Calculated properties

According to r2SCAN on HSE06 geometries, Cr on Zn's site in wurtzite ZnO in P63mc (charge +2, spin 1, about C3v symmetry, nucleus: Zn with 4 O at 1.94 to 2.11 Å, 3.27 Å from the atom with the most spin, mean of 9 alike) has an eQV_zz/h (⁶⁷Zn) of 23.5 MHz and a N↑ − N↓ in the atom's Voronoi cell of 0.004 electrons.

According to DD-PBE0 on HSE06 geometries, Ga on Zn's site next to a vacancy of In in InGaZnO4 in P2/m (Ga and Zn ordered in rows, charge -1, spin 1/2, on the In site with 6 O at a mean 2.19 Å, about Cs symmetry, nucleus: Zn with 5 O at 1.96 to 2.22 Å, 2.02 Å from the atom with the most spin) has an eQV_zz/h (⁶⁷Zn) of -8.30 MHz and a N↑ − N↓ in the atom's Voronoi cell of 0.006 electrons.